Simulation summary

## Ga4Fe4N (gallium iron nitride) (space group I4/mmm, tetragonal)
OFR2 results
remark: doubtful: it includes the strain energy of another functional's geometry
enthalpy of mixing ΔH_mix from the I4/mmm end members Fe8N and Ga8N: 120.0 meV atom⁻¹